Computed values

Q: What does LDA give for the (010) surface of PbSO3 (P21/m) (10.6 Å film)?
A: The electron affinity is 3.44 eV.